Computed values

At the G0W0@r2SCAN level, monoclinic CaTiSiO$_5$ (calcium titanium silicate) (C2/c, No. 15) shows a calculated excess of the least direct gap over the band gap by G0W0, before the exciton of 0.09 eV.
According to G0W0@r2SCAN, orthorhombic KCl$_3$ (potassium trichloride) (Pnma, No. 62) has a calculated excess of the least direct gap over the band gap by G0W0, before the exciton of 0.09 eV.
At the G0W0@r2SCAN level, tetragonal CaSiN$_2$ (calcium silicon nitride) (I$\bar{4}$2d, No. 122) shows a calculated excess of the least direct gap over the band gap by G0W0, before the exciton of 0.24 eV.
At the G0W0@r2SCAN level, orthorhombic Ca$_2$MgP$_2$ (Pnma, No. 62) shows a calculated excess of the least direct gap over the band gap by G0W0, before the exciton of 0.00 eV.
At the G0W0@r2SCAN level, trigonal CsScMo$_2$O$_8$ (cesium scandium molybdate) (P$\bar{3}$m1, No. 164) shows a calculated excess of the least direct gap over the band gap by G0W0, before the exciton of 0.00 eV.
At the G0W0@r2SCAN level, rhombohedral yttrium oxyfluoride (R$\bar{3}$m, No. 166) shows a calculated excess of the least direct gap over the band gap by G0W0, before the exciton of 0.00 eV.
At the G0W0@r2SCAN level, tetragonal YOBr (yttrium oxybromide) (P4/nmm, No. 129) shows a calculated excess of the least direct gap over the band gap by G0W0, before the exciton of 0.00 eV.
According to G0W0@r2SCAN, GaBP2O8 (I-4) has a calculated excess of the least direct gap over the band gap by G0W0, before the exciton of 0.05 eV.